First-principles data

Q: What does DD-RSH-CAM give for Na on Sc's site in ScAl7N8 (Cm) (an ordered alloy) (remark: this charge state isn't settled)?
A: The r<sub>min</sub>(Na–N), charge state q = +4 is 2.28 Å, the Δr(Na) from the lattice site, q = +4 is 1.29 Å, the r<sub>min</sub>(Na–N), charge state q = -1 is 2.14 Å, the Δr(Na) from the lattice site, q = -1 is 0.06 Å, the r<sub>min</sub>(Na–N), charge state q = -2 is 2.15 Å and the Δr(Na) from the lattice site, q = -2 is 0.05 Å.

Task: estimate the r2SCAN ΔSCF on r2SCAN+rVV10 geometries result for a surface Si atom (bonded to 2 Si and 4 Ti, and to C of the adsorbate; level with the adsorbate-free surface's top heavy atom) beside intact adsorbed pyridine on clean C54-TiSi<sub>2</sub>(001) (at a coverage of 0.64/nm²) (remark: its lab check passed, but had no case like this; the thin slab distorts; the surface is metastable, as it has a lower form).
Answer: Fermi-referenced Si 2p3/2 XPS binding energy calibrated to a single measured peak 99.27 eV, XPS chemical shift of Si 2p3/2 from the substrate component 0.30 eV, initial-state term of ΔE<sub>B</sub>(Si 2p3/2) relative to the substrate line 0.27 eV and Si 2p3/2 final-state shift vs. the substrate line 0.03 eV

Task: estimate the rev-vdW-DF2 result for splitting of molecularly adsorbed P2 into 2 P adatoms on Al/Sc-terminated Al<sub>3</sub>Sc(111) (remark: not checked against measurements).
Answer: Δ<sub>r</sub>E for separately adsorbed species -0.55 eV

Task: estimate the RPBE ΔSCF on r2SCAN+rVV10 geometries result for an N atom (bonded to H, C and N) of intact adsorbed 1,2,4-triazole on Ru(0001) slab with H adatoms in threefold fcc sites at full monolayer coverage (at a coverage of 0.99/nm²) (remark: not checked against measurements).
Answer: core-level N 1s binding-energy shift (relative to N bonded to H, C and N in gaseous triazole, after adding the adsorbate-free surface's work function) -1.47 eV

Q: What does rev-vdW-DF2//r2SCAN+rVV10 give for the removal of one surface atom as Cu(g) on initially bare Cu(110), after adsorbing 8.4 I per nm² (0.72 nm² cell) (remark: not checked against measurements; a rebuilt layer, which a real surface needn't reach; an upper bound)?
A: The minimum removal energy over the sites sampled, any ligands coming from the surface is 3.76 eV.

Q: What does RPBE-D3//r2SCAN+rVV10 give for N<sub>2</sub>O at the mono-H-terminated Si(110) surface, one H per topmost Si (intact molecule, surface coverage 0.80 nm^-2) (remark: not checked against measurements; at best metastable, as a reacted form is lower in r2SCAN+rVV10)?
A: The E<sub>ads</sub> (negative for stable adsorption) is -0.14 eV.

Task: estimate the r2SCAN on HSE06 geometries result for O at an interstitial site in 4H-silicon carbide (4H polytype, charge +1, spin 1/2, about Cs symmetry, nucleus: Si with 4 C at 1.81 to 1.87 Å, 1.81 Å from the atom with the most spin, mean of 2 alike).
Answer: net spin within the atom's Voronoi cell 0.003 electrons

Q: What does HSE06 on r2SCAN geometries give for bulk ZnO (P63mc) in which zirconium occupies 2.78% of the zinc positions (impurity density 1.2×10²¹ cm⁻³) (neutral dopants in a periodic supercell, undoped r2SCAN lattice parameters, without SOC) (remark: this method missed its lab check)?
A: The Fermi level with the valence band maximum set to zero is 3.986 eV, the increase in the optical absorption threshold energy is 1.696 eV, the electron Drude effective mass is 0.523 mₑ and the unscreened plasma energy ħω_p is 2.49 eV.

Q: What does a collision-limit estimate on r2SCAN-D4//PBE0-D3(BJ) give for the gas-phase reaction [Sn(NEtMe)2]2 → 2 Sn(NEtMe)2 (remark: not checked against measurements)?
A: The log10 k<sub>∞</sub> (s⁻¹), upper bound, 200 °C is 7.3, the log10 k<sub>∞</sub> (s⁻¹), upper bound, 300 °C is 9.5 and the log10 k<sub>∞</sub> (s⁻¹), upper bound, 400 °C is 11.0.

Q: What does PBEsol give for polar orthorhombic (Pca21) Hf<sub>0.5</sub>Zr<sub>0.5</sub>O<sub>2</sub> with Ge on 6.25% of the cation sites ((111) layer biaxially strained by +2%, one Hf<sub>15</sub>Zr<sub>15</sub>Ge<sub>2</sub>O<sub>64</sub> quasirandom cell, no configurational averaging) (remark: not checked against measurements)?
A: The a-axis length is 5.319 Å, the b lattice parameter is 5.048 Å and the cell parameter c is 5.066 Å.

Task: estimate the r2SCAN-D4//ωB97X-D3(BJ) result for gaseous MoCl3(OMe)⁻ (quartet, anion of: trichloro(methoxo)molybdenum) (remark: the doublet is spin-contaminated, so the true gap may differ much).
Answer: E<sub>el</sub>(doublet) − E<sub>el</sub>(quartet) 0.49 eV

Q: What does r²SCAN give for an O atom (bonded to 4 Zn; 2.34 Å from the defect) at interstitial H (charge +1; as a hydroxyl; nearest metals Zn at 2.5 Å, Zn at 2.6 Å, Zn at 2.6 Å, Zn at 2.7 Å and Zn at 2.7 Å) in indium zinc oxide (amorphous, 1 In per 1 Zn) (remark: such values missed their lab check; a learned potential made the glass; the structure isn't a minimum in HSE06; includes a lasting rearrangement of the glass)?
A: The ¹⁷O quadrupolar coupling constant C_Q is 1.98 MHz and the asymmetry parameter η of the electric field gradient tensor is 0.56.

Q: What does LAK on r2SCAN geometries give for an O atom (bonded to 1 In and 2 Ga; to 1 In and 3 Ga without the defect; 3.92 Å from the defect) at an O vacancy holding one H (charge -1; as H on metal; the missing O was bonded to 2 In and 1 Ga; nearest metals In at 1.4 Å, In at 1.9 Å, Ga at 2.2 Å, In at 3.4 Å and In at 3.4 Å) in amorphous In-Ga oxide (In:Ga = 2:1) (remark: such values missed their lab check; a learned potential made the glass; metals trap two of the electrons, and in HSE06 such forms are almost never as stable as charge +1; the sign means little, as η is near 1)?
A: The ¹⁷O quadrupolar coupling constant C_Q is 3.04 MHz.

Q: What does one-shot HSE06 on r2SCAN+rVV10 orbitals and geometries give for a free-standing (011) slab of polar orthorhombic (Pca21) Hf<sub>0.5</sub>Zr<sub>0.5</sub>O<sub>2</sub> with 8 cation layers (polar axis along c, alternating Hf and Zr planes, 1 OH⁻ adsorbed on the positive surface and 1 H⁺ on the negative surface per 37 Å² cell) (remark: not checked against measurements)?
A: The specific surface energy (mean of both faces, relative to the crystal and free H2O at 0 K) is 1.08 J m-2, the energy measured from the monoclinic (P21/c) bulk and a reservoir of free H<sub>2</sub>O at 0 K is 382.4 meV per cation and the E<sub>rel</sub> of the parent crystal (reference: bulk monoclinic P21/c) is 66.1 meV per cation.

Task: estimate the vdW-DF2 result for Me2AlCl on bare Ni(100) (intact molecule, surface coverage 1.04 nm^-2) (remark: the same calculation in r2SCAN+rVV10 missed its lab check; counts from the monomer, though the vapour can be largely dimers; at best metastable, as a reacted form is lower in r2SCAN+rVV10).
Answer: E<sub>ads</sub> (negative for stable adsorption) -0.65 eV

Q: What does r²SCAN give for the Σ33 (441)[1-10] symmetric tilt grain boundary in bcc Ta (remark: this method missed its lab check; may depend on the cell's size)?
A: The grain boundary energy per unit area is 1.294 J m-2 and the area-normalized excess volume is 0.10 Å.